Computed values

crystal  space group  system  method  remark  result
adsorbate-free W(110) surface  -  ordered monolayer of the thiol C6H6S (R-SH → RS* + ½ H2, R = phenyl)  r²SCAN+rVV10 on rev-vdW-DF2 geometries  not checked against measurements; a small difference, which magnifies errors; at one density or more, a ring has leant over, and binds through its carbons  reaction energy ΔE_r per molecule inserted into the monolayer (from 3.54 to 4.04 molecules/nm², negative if downhill) -3.2 eV; reaction energy ΔE_r per molecule inserted into the monolayer (from 4.04 to 4.72 molecules/nm², negative if downhill) -2.3 eV
bare Ni(111) slab  -  C atom (in C2H6N; bonded to 3 H and N; one of 2 alike) of the adsorbed product of the step Ti(NMe2)4 → Ti(NMe2)3* + NMe2*, coverage 1.20 per nm²  r²SCAN+rVV10  the product may have lower forms  minimum C–H bond length 1.09 Å; distance from C to its farthest bonded H neighbor 1.10 Å; C-N bond distance 1.46 Å; vertical distance above the highest heavy atom of the adsorbate-free surface 2.6 Å
the reaction Mo(C6H6)2* → Mo(cyclo[CCHCHCHCHCH])(C6H6)* + H* on Si-terminated tetragonal MoSi2(112) precovered with 19.4 Mo per nm²  -  1.65 nm² cell  optB88-vdW//rev-vdW-DF2  the same calculation in rev-vdW-DF2 missed its lab check on clean surfaces' barriers; the barrier may be far too high, as the path may not begin at the reactant's lowest pose; the surface itself rearranges  transition-state energy referenced to the vapor-phase reactant -4.73 eV
α-Al2O3(0001) bearing 15.3 bridging OH per nm² (hydroxylated)  -  reaction O-H* + BEt3 → O-BEt2* + C2H6 (first ligand exchange), 1.37 nm² cell  r²SCAN+rVV10  other bonds change too  vibrational zero-point contribution to the energy barrier from the adsorbed state -0.12 eV; vibrational zero-point contribution to the saddle-point energy relative to the reactants at infinite separation -0.12 eV; ΔE_ZPE of reaction, separated products minus separated reactants 0.01 eV
zinc-blende Si0.5Ge0.5  -  Cu_Si, an ordered alloy, net spin 1 μB at charge 0 and 0 μB at charge -1  HSE06  the spin is unsure; a lower electronic state was found; such values missed their lab check  1D effective phonon energy ħΩ, charge 0, 0/-1 CCD 9 meV; Franck–Condon relaxation energy in charge state -1 after a vertical transition from charge state 0 0.22 eV; HR factor, q = -1, starting at the q = 0 geometry 17; 1D effective phonon energy ħΩ, charge -1, 0/-1 CCD 12 meV
Mo-site-doped 2H-MoS2 (P63/mmc) with an atomic ratio Os/(Mo + Os) of 4.17% (7.7×10²⁰ cm⁻³)  -  bulk layered crystal, periodic array of neutral dopants, at the undoped r2SCAN+rVV10 lattice, site symmetry mm2, no spin-orbit coupling  TASK on r²SCAN+rVV10 geometries  not checked against measurements  energy of the conduction valley at K relative to the valley between Γ and K (undoped host) -0.072 eV; change on doping in the energy of the conduction valley at K relative to the valley between Γ and K -0.073 eV
interstitial Rh in amorphous ZrSiO4  -  charge +2, mean over cells' lowest sites  r2SCAN  a learned potential made the glass  q_Bader(Rh) 1.08 e; net spin moment 1 μ_B
aqueous cleavage of the Si-O bond of Si(OH)-O at a corner of the prism Si6O9, on the edge between its two triangles, whose other corners bear H (a cluster model of SiO2) by water (helped by H3PO4)  -  3 further explicit waters, etchant at 1 mol/L, associative path  ωB97M-V/C-PCM//B3LYP-D4  this method missed its lab check  ΔG of the product complex vs. separated reactants (25 °C) 25.1 kJ/mol
hydroxyl-terminated β-Ga2O3(010), 5.8 terminal OH and 5.8 bridging OH per nm²  -  reaction OH* + tBuOH → OtBu* + H2O (surface group's replacement), 1.37 nm² cell  transition-state theory on ωB97M-V//r²SCAN+rVV10  not checked against measurements; the barrier may be largely the molecule's release from another site  lg(k/s⁻¹), adsorbed state → TS, at 100 °C 1.0; lg(k/s⁻¹), adsorbed state → TS, at 200 °C 3.5; lg(k/s⁻¹), adsorbed state → TS, at 300 °C 5.0; lg(k/s⁻¹), adsorbed state → TS, at 400 °C 6.2
the reaction HCOOH* → COOH* + H* on Rh(111) precovered with 1.9 (EtCp) per nm²  -  1.57 nm² cell  rev-vdW-DF2  not checked against measurements  ΔE_rxn (species adsorbed separately) -0.71 eV
AlN(10-10), with one F on each top Al and one H on each top N  -  etch step *Al + *NH + HF(g) + H2O(g) → *Al-F + *NH-H + H2O(g) (HF splitting its H-F bond over Al and NH, with H2O as the proton's relay), 0.93 nm² cell  HSE06-D3(BJ)//r²SCAN+rVV10  the product has a lower form  theoretical thin-slab E_gap incl. surface states after reaction and desorption of any volatile product 6.04 eV; top of the slab's occupied states relative to vacuum at the end of the step, with any evolved gas removed -9.42 eV; slab LUMO energy vs. vacuum after reaction, with any gas-phase product removed -3.38 eV
m-zirconia  -  Pd_Zr, net spin 1 μB at charge -1 and 0 μB at charge -2, in a metastable form at charge -2  HSE06  -  (-/2-) level relative to the valence band maximum 3.16 eV; (-/2-) level's depth below the conduction band minimum 2.13 eV
adsorbate-free In0.5Ga0.5As(110)  -  etch step *GaBr + HBr(g) → *GaBr-Br + H (on 1 As), where Br is shared with Ga (HBr splitting its H-Br bond; once the site has reacted with 1 HBr), 1.46 nm² cell  HSE06-D3(BJ)//r²SCAN+rVV10  not checked against measurements; the alloy is an ordered stand-in  binding energy of the reactant to the surface (negative if bound) -0.76 eV; product energy relative to the separated reactants -0.58 eV
amorphous Si3N4 with 4.3 NH2 and 4.3 NH per nm²  -  etch step (*N)2(*NH)Si(NH2) + HF(g) + NH3(g) → (*N)2SiF(NH2)···*NH2 + NH3(g) (HF adding across the Si-N back bond (to *NH), with NH3 as the proton's relay), at the Si that starts bonded to N at 1.71, N at 1.71, N at 1.81 and N at 1.85 Å, 1.16 nm² cell  r²SCAN+rVV10  one patch of a glass that a learned potential made; one site of one small amorphous model; the surface is metastable, as it has a lower form  E_HOMO − E_vac of the slab before reaction -4.52 eV; vacuum-referenced lowest unoccupied eigenvalue of the slab prior to the step -0.78 eV
adsorbate-free (111) surface of CoSi2 with Si/Co/Si as its top three atomic layers  -  C atom (bonded to H, 2 C and Co; one of 5 alike) of intact adsorbed CoCp(CO)2, coverage 0.91 per nm²  PBEsol ΔSCF on r²SCAN+rVV10 geometries  not checked against measurements; partly dissociated, with a bond stretched by over 18%  core-level C 1s binding-energy shift (relative to C bonded to H, 2 C and Co in gaseous CoCp(CO)2, after adding the adsorbate-free surface's work function) -1.10 eV
ditungsten nitride (W2N)  I4_1/amd  freestanding 0.43 nm (100) film, 2 atomic layers, 300 K, current along [001]  RPBE on rescaled r²SCAN geometries  not checked against measurements  ballistic Landauer conductance per unit width at μ − E_F = -0.2 eV 5.57 G₀/nm; ballistic Landauer conductance per unit width at μ − E_F = -0.1 eV 5.55 G₀/nm; ballistic Landauer conductance per unit width at μ − E_F = +0.1 eV 4.37 G₀/nm; ballistic Landauer conductance per unit width at μ − E_F = +0.2 eV 3.35 G₀/nm
the gas-phase silylation MoCl4 + Si2Cl6 → Mo(SiCl3)Cl3 + SiCl4  -  -  transition-state theory with Eckart tunneling on PW6B95-D3(BJ)//ωB97X-D3(BJ)  not checked against measurements  log10 of the high-pressure-limit rate constant (cm³ molecule⁻¹ s⁻¹) at 100 °C -37.4; log10 of the high-pressure-limit rate constant (cm³ molecule⁻¹ s⁻¹) at 200 °C -32.8; log10 of the high-pressure-limit rate constant (cm³ molecule⁻¹ s⁻¹) at 300 °C -29.7; log10 of the high-pressure-limit rate constant (cm³ molecule⁻¹ s⁻¹) at 400 °C -27.5
OsAl  Pm-3m  Mn in solid solution, rich limits set by the pure elements or spontaneous vacancies, ignoring other compounds  optB86b-vdW on r²SCAN geometries  the same calculation in r2SCAN missed its lab check; this route is in doubt  equilibrium activation energy Q for diffusion via Os vacancies in the Os-rich limit, measured from its lowest-energy site 4.36 eV; Al-rich equilibrium activation enthalpy of diffusion via V_Os, with its most stable site as the zero of energy 3.37 eV
CO-precovered Ru(0001) (3.9 CO per nm²) with adsorbed Ru(CO)4  -  1.02 nm² cell  rev-vdW-DF2  a ligand is bound by another atom than usual; an adsorbed state may be short-lived  minimum Ru-Ru bond length between adsorbate and surface 2.67 Å; minimum adsorbate–surface C–Ru distance 2.05 Å; minimum adsorbate–surface O–Ru distance 2.22 Å; length of the longest Ru-C bond within the adsorbed species 1.96 Å; length of the longest C-O bond within the adsorbed species 1.25 Å; Ru–O bond distance in the adsorbate 2.22 Å
oxygen-vacancy–nitrogen complex near the interface of an amorphous Al2O3 film on amorphous InGaZn4O7  -  0.2 Å into the amorphous Al2O3 from interface 1  TASK  one site in one model; a metastable level in HSE06; the glass itself may hold the carrier; the defect moves or rebonds away from this site; includes a wider rearrangement of the stack; the same calculation in HSE06 missed its lab check  thermodynamic charge-state transition energy (+4/+3) measured from the valence band top of amorphous InGaZn4O7 0.28 eV
surface step Al(CH3)2Cl(ads) → Al(CH3)Cl(ads) + CH3(ads) on Al/Ni-terminated NiAl(110) with a preadsorbed PF3 coverage of 3.2 nm⁻²  -  0.94 nm² cell  r²SCAN+rVV10//rev-vdW-DF2  the same calculation in rev-vdW-DF2 missed its lab check on clean surfaces' barriers; it may split as it lands  forward activation barrier from the adsorbed reactant 0.22 eV
amorphous 2:1:3 indium-gallium-zinc oxide  -  Ga atom (bonded to 4 O at 1.81 to 1.85 Å), defect-free, quenched sample 4  LAK on r²SCAN geometries  such values missed their lab check; a learned potential made the glass  ⁷¹Ga quadrupolar coupling constant C_Q 13.7 MHz
glassy TeO2  -  reaction Te-O + NH3 → Te-NH2 + H-O of one molecule with one Te-O bond, at one 1.95 Å bond picked for a low transition state, with the attacked Te bonded to 4 O, and the leaving O to 2 Te at an angle of 134° to the bond  r²SCAN+rVV10  a learned potential made the glass  ZPE correction to the energy of the reactant complex (relative to the isolated molecule and pristine glass) 0.14 eV
amorphous SiO2 with a surface OH density of 4.1 nm⁻²  -  band of the rock of CH3 bonded to N (mixed with the rock of CH3 bonded to C; the lower in wavenumber of 2 such; 3 modes per cell) at the reacting site before the step O-H* + (O)2Hf(NEtMe)2* → (O)3Hf(NEtMe)* + HNEtMe (earlier: Hf(NEtMe)4 binds at O-H and loses NEtMe as HNEtMe, then the grafted group loses NEtMe as HNEtMe to another O-H), 1.5 nm² cell  PBEsol  not checked against measurements; one small patch, and a learned potential made the glass; rough, from few k-points  total in-plane IR intensity per cell (both components added) 18 km/mol
osmium monosilicide (OsSi)  Pm-3m  freestanding 1.91 nm (100) film, 13 atomic layers, both faces Si-terminated, 300 K, current along [010]  RPBE on rescaled r²SCAN geometries  not checked against measurements; functionals differ widely on its moments  ballistic Landauer conductance per width 16.0 G₀/nm; area-specific ballistic conductance G_bal/A 0.641 ×10¹⁵ S/m²; ratio of ballistic conductance per cross-sectional area to that of the bulk 1.40; conductivity relative to bulk at the same constant relaxation time 0.763
β-silicon carbide  -  Ni_Si, 3C polytype, charge +1, spin 1/2, about C3v symmetry, nucleus: C with 4 Si at 1.88 to 1.89 Å, 4.72 Å from the atom with the most spin, mean of 3 alike  HSE06  -  isotropic ¹³C hyperfine coupling constant 9.38 MHz; ¹³C anisotropic hyperfine parameter b (A∥ = a + 2b) 2.65 MHz; local spin population from Voronoi analysis 0.023 electrons; PAW-sphere s spin population of the atom 0.002 electrons; local p-channel spin population (PAW-sphere projection) 0.013 electrons
glassy ZnSnO3  -  reaction Sn-O + NH3 → Sn-NH2 + H-O of one molecule with one Sn-O bond, mean over 3 typical bonds  rev-vdW-DF2 on r²SCAN+rVV10 geometries  the same calculation in r2SCAN+rVV10 missed its lab check on reaction energies; a learned potential made the glass; the search is unsure in glasses with a metal; at some sites the attacked bond doesn't fully break; at some sites the energy may include a settling of the glass; at some sites it includes a lasting rearrangement of the glass  reaction energy ΔE referenced to the isolated molecule and the bare glass, negative if favorable 1.68 eV
o-hafnium oxide  Pca2_1  nearest-neighbor Zr_Hf–Sc_Hf pair, charge 0, spin 1/2, about C1 symmetry, nucleus: O with 3 Hf at 2.04 to 2.16 Å, 2.74 Å from the atom with the most spin  DD-PBE0 on HSE06 geometries  the electron may be partly the host's own  ¹⁷O isotropic hyperfine coupling constant -4.95 MHz; A_dip(¹⁷O) (A∥ = A_iso + 2A_dip) -5.02 MHz; oxygen-17 quadrupole coupling constant (QCC) 2.33 MHz; local spin population from Voronoi analysis 0.027 electrons
titanium nitride (TiN)  Fm-3m  P bound to the N vacancy, P next to 6 Ti, including the vacancy's formation, P taken from PH3 with release of H2, removed N referred to the pure element  RPBE on rescaled r²SCAN geometries  not checked against measurements  solution energy without ZPE correction 3.79 eV; ZPE-corrected solution energy (ZPE from r2SCAN) 3.65 eV
H loss from adsorbed SiHCl3 to give SiCl3* and H* on the Ni/Si termination of NiSi(111) after preadsorption of 1.7 CH2CHCH2/nm²  -  1.16 nm² cell  rev-vdW-DF2  -  Si-H bond length in the transition state (breaking bond) 1.56 Å; imaginary frequency of the transition state (magnitude, rigid slab) 78 1/cm; net Bader charge on the adsorbate in the activated complex -0.11 e; ZPVE correction to the forward barrier height -0.03 eV
H-covered Ge(001)-2×1  -  reaction SnCl4(g) + H* → SnCl3* + HCl(g) (exchange with a surface group; the two bonds swap partners) at a surface Sn atom next to Ge, 2.56 nm² cell  transition-state theory on HSE06-D3(BJ)//r²SCAN+rVV10 with a ωB97M-V cluster correction  not checked against measurements  log10 r (r in s⁻¹ per free site), from the gas phase at 1 Torr and 300 °C -6.3; log10 r (r in s⁻¹ per free site), from the gas phase at 1 Torr and 400 °C -5.0; log10 r (r in s⁻¹ per free site), from the gas phase at 1 Torr and 500 °C -4.0; lg(k/s⁻¹), adsorbed state → TS, at 300 °C 0.3; lg(k/s⁻¹), adsorbed state → TS, at 400 °C 2.3; lg(k/s⁻¹), adsorbed state → TS, at 500 °C 3.7
amorphous In-Ga oxide (In:Ga = 1:2)  -  O atom (neighbours Ga at 1.85 Å (which has 5 O), Ga at 1.85 Å (4 O), Ga at 1.98 Å (5 O)), defect-free, quenched sample 2, 1 eV broadening, energy scale calibrated to ZnO's measured peak  LAK with a full core hole on r²SCAN geometries  such values missed their lab check; a learned potential made the glass  oxygen K-edge XAS onset (0.25 Mb cross-section threshold) 532.80 eV; intensity-weighted mean energy of the O K-edge absorption (528–548 eV) 538.69 eV; energy position of peak 1 of 4 in the O K-edge X-ray absorption near-edge structure 535.0 eV; O K-edge NEXAFS peak energy (2nd peak out of 4) 536.8 eV; O K-edge XAS peak energy E_peak (3rd of 4) 540.5 eV; X-ray absorption peak energy E_p (O K edge, 4th of 4 peaks) 546.2 eV